Computed values

CCSD(T)//ωB97X-D3(BJ) gives the electron-impact fragmentation of SiF₂(NCO) gas into the positive ion SiF₂⁺ and the negative ion NCO⁻ (remark: not checked against measurements) a 0 K thermochemical threshold energy of 10.15 eV. r²SCAN+rVV10 predicts that a shorted capacitor of polar (Pca21) ZrO2 (001) between LaO-ended LaNiO3(001) electrodes (8 cation planes thick, cubic perovskite LaNiO3 strained to fit the film, abrupt single-domain model, polarization counted from cubic fluorite) (remark: not checked against measurements) has a min. principal electrode strain for lattice matching to the film (tensile > 0) of -5.7 % and a maximum in-plane principal strain applied to the electrode to match the film (positive for tension) of -1.8 %. HSE06-D3(BJ)//r²SCAN+rVV10 predicts that the reaction O-H* + MoCl5 → O-MoCl4* + HCl at a full inhibitor layer of butylphosphonic acid (bound by BuPO3H2 + OH* → PC4H10O3* + H2O; 5.6 per nm²), less one molecule per cell, on model native oxide of Cu: Cu₂O(100), bridging OH coverage 5.6 per nm² (supercell area of 1.43 nm²) (remark: not checked against measurements; a higher saddle may lie on the way; a surface atom is drawn up, over an unknown barrier; an unconfirmed saddle; its electronic state is in doubt; the adsorbed precursor is ionized, so this holds only at about one per cell; the reference layer relaxed to a lower form) has an energy barrier with respect to the adsorbed state of 0.81 eV. scalar-relativistic MP2 predicts that a neutral Na atom interacting with a neutral I atom in vacuum (lowest-energy electronic solution found, vs. two non-interacting atoms) (remark: not checked against measurements; less sure, as one determinant describes the pair poorly) has an interaction energy ΔE_int at 0.45 Å of 1522.0 eV. harmonic transition-state theory on rev-vdW-DF2 predicts that the reaction Zn(C2H5)2F* → Zn(C2H5)F* + C2H5* on Mo(110) (remark: this method missed its lab check on barriers; a bond is so stretched that an adsorbate may be little more than its pieces; only an estimate, as no saddle converged) has a log10 kf(200 °C) in s⁻¹ of 10.6, a log10 kf(300 °C) in s⁻¹ of 10.8 and a log10 kf(400 °C) in s⁻¹ of 11.0. PBE0-D3(BJ) predicts that the gas-phase reaction SiH3(NCO) → SiH3 + NCO (remark: not checked against measurements) has a bond strength as the dissociation enthalpy at T = 298 K of 472.4 kJ mol⁻¹ and a reaction entropy ΔSr (298 K, 1 bar) of 145 J/(mol K). r²SCAN ΔSCF on r²SCAN+rVV10 geometries gives a C atom (bonded to 3 H and O) of intact adsorbed SiMe3(OMe) on bare Si(100) slab with p(2×2) dimer buckling (at a coverage of 0.85/nm²) (remark: not checked against measurements; at best metastable, as a reacted form is lower; less sure, as electrons probably drifted into a level that the hole pulls down) a core-level C 1s binding-energy shift (relative to C bonded to 3 H and O in gaseous SiMe3(OMe)) of -0.14 eV and a final-state (screening) part of the C 1s shift (relative to C bonded to 3 H and O in gaseous SiMe3(OMe)) of -2.18 eV. HSE06 ΔSCF on r²SCAN+rVV10 geometries gives a surface Al atom (bonded to F and 3 O, and to C of the adsorbate; 1.4 Å below the adsorbate-free surface's top heavy atom) beside intact adsorbed AlEt3 on amorphous Al₂O₃ surface with F at an areal density of 7.2 atoms/nm² (at a coverage of 0.90/nm²) (remark: its lab check passed, but had no case like this; one small patch, and a learned potential made the glass; the surface is metastable, as it has a lower form; partly dissociated, with a bond stretched by over 18%; a bond of the surface opens) a binding energy offset of the aluminum 2p3/2 photoemission peak from the substrate's own peak of -0.34 eV. r²SCAN+rVV10 predicts that the band of the O-H stretch of hydrogen-bonded OH bonded to two Hf (2 modes per cell) at the reacting site before the step O-H* + MoO2Cl2 → O-MoO2Cl* + HCl on hydroxylated monoclinic HfO2(-111), with 2.3 terminal OH and 2.3 bridging OH per nm² (1.3 nm² cell) (remark: such values missed their lab check in r2SCAN+rVV10; rough for a hydrogen-bonded group) has an anharmonic frequency (Morse estimate) of 2811 1/cm. harmonic transition-state theory on r²SCAN+rVV10//rev-vdW-DF2 gives the reaction AlH(CH3)2Cl* → AlH(CH3)2* + Cl* on Al-terminated Al3Ta(110) (remark: the same calculation in rev-vdW-DF2 missed its lab check on barriers) a log10 kf(200 °C) in s⁻¹ of 7.9, a log10 kf(300 °C) in s⁻¹ of 8.7, a log10 kf(400 °C) in s⁻¹ of 9.2 and a log10(k_rev/s⁻¹) at 300 °C, per site at unit coverages of 7.0. B2GP-PLYP-D3(BJ)//ωB97X-D3(BJ) gives the gas-phase dissociative ionization e⁻ + SiMe3(OtBu) → SiMe3⁺ + OtBu + 2 e⁻ (remark: not checked against measurements) a 0 K thermochemical threshold energy of 11.25 eV. LAK + Boltzmann transport with a constant relaxation time predicts that alpha-Ta₂C (geometry optimized at the r²SCAN level) (remark: the same calculation in r2SCAN missed its lab check on Hall coefficients for a constant mean free path) has an initial slope dρ_H/dB of the ordinary Hall resistivity for B ∥ a at 295 K (negative if electron-like) of -21.3 ×10⁻¹⁰ m³/C, an initial slope dρ_H/dB of the ordinary Hall resistivity at 295 K for B ∥ c (negative if electron-like) of -14.3 ×10⁻¹⁰ m³/C and an orientationally averaged weak-field ordinary Hall coefficient at 295 K of -19.0 ×10⁻¹⁰ m³/C. DFT (r2SCAN) gives an interstitial O2 molecule in amorphous Ga-Zn oxide (Ga:Zn = 1:5) (charge -2, as a peroxide ion, with O bonded to Zn at 1.97 Å, Zn at 2.08 Å, and O bonded to Zn at 2.00 Å, Zn at 2.11 Å) (remark: a learned potential made the glass) an interatomic distance in the O–O bond of 1.503 Å, a highest harmonic LVM wavenumber of the defect in a rigid host of 838 1/cm and an average Bader effective charge of the O in question of -0.72 e. RPBE//rev-vdW-DF2 gives an adlayer of acac on Co/Si-terminated CoSi2(110) (1.21 nm² cell, acac: acetylacetonate) (remark: not checked against measurements; the surface itself rearranges) a mean energy of formation per adspecies at a surface density of 4.1 nm⁻², relative to CH₄(g), H₂O(g) and H₂(g) of 6.90 eV. r²SCAN+rVV10 predicts that Ir_5 on TiN(111) whose next N layer is fully replaced by NH (lowest in energy among the heaped or upright isomers) (remark: an idealized termination) has a minimum intra-cluster Ir-Ir bond length of 2.34 Å, a shortest adsorbate–N(surface) distance of 2.09 Å, a total Bader charge of the cluster of -0.09 e, a Σm_Hirshfeld over the cluster atoms (spin only) of 4.7 Bohr magnetons and an E_adh, frozen free-cluster reference (positive = bound) of 4.57 eV. r²SCAN with semicore states predicts that an O atom (bonded to 1 In and 2 Zn at 1.93 to 2.17 Å) in a-InGaZnO₄ model prepared by cooling at 270 K/ps (melt-quench model no. 4, without defects) (remark: such values missed their lab check; a learned potential made the glass) has a ¹⁷O quadrupole coupling constant (C_Q) of -3.26 MHz.